Calculated properties

Crystal & Symmetry & Case & Functional & Remark & Surface energy per unit area [J/m²] \\
\hline
(100) tetragonal Pb$_{4}$SnSSe$_{4}$ surface & I4/m & thickness t = 4.8 Å & PET-OMat-S (machine-learned potential) & - & 0.32 \\
Ca2Ge3O8 & C2/m & (110) surface, 5.1 Å film & LDA & doubtful: it includes the strain energy of another functional's geometry & 1.19 \\
(100) tetragonal CuAuSn surface & I4/mmm & thickness t = 4.1 Å & PBEsol & - & 0.99 \\
La5P4As & Immm & (100) surface, 8.5 Å film & r²SCAN & - & 1.21 \\
(110) tetragonal GaGe$_{2}$Sb surface & I$\bar{4}$2d & thickness t = 6.3 Å & PBEsol & - & 0.70 \\
(010) rhombohedral ordered Mg$_{0.2}$Hg$_{0.8}$Te surface & R3m & thickness t = 4.6 Å & SevenNet-l3i5 (machine-learned potential) & - & 0.09 \\
(100) orthorhombic La$_{3}$SnSb$_{2}$ surface & Immm & thickness t = 9.0 Å & AM05 & - & 0.96 \\
(100) tetragonal TaAl surface & I4$_{1}$/amd & thickness t = 9.8 Å & r2SCAN+SOC & doubtful: it includes the strain energy of another functional's geometry & 2.34 \\
(110) cubic HfRhCuZn surface & F$\bar{4}$3m & thickness t = 4.4 Å & r²SCAN & - & 1.66 \\
(110) cubic MgZrRuRh surface & F$\bar{4}$3m & thickness t = 4.5 Å & PBEsol & - & 1.96 \\
lithium azide (LiN$_{3}$) & C2/m & (010) facet, thickness t = 11.5 Å & HISS & doubtful: it includes the strain energy of another functional's geometry & 0.17 \\
Al2PSb & R3m & (11-20) surface, 6.2 Å film & BEEF-vdW & doubtful: it includes the strain energy of another functional's geometry & 0.67 \\
(110) cubic YPtPdIn surface & F$\bar{4}$3m & thickness t = 11.8 Å & PBEsol & - & 1.15 \\
(10$\bar{1}$0) hexagonal YCu$_{3}$Ga$_{2}$ surface & P6$_{3}$/mmc & thickness t = 7.1 Å & HSE06 & doubtful: it includes the strain energy of another functional's geometry & 1.45 \\
PuSbTe & P4/nmm & (100) surface, 10.7 Å film & r²SCAN & doubtful: it includes the strain energy of another functional's geometry & 0.82 \\
(110) orthorhombic NbPt$_{2}$ surface & Immm & thickness t = 4.6 Å & r2SCAN+SOC & doubtful: it includes the strain energy of another functional's geometry & 1.86 \\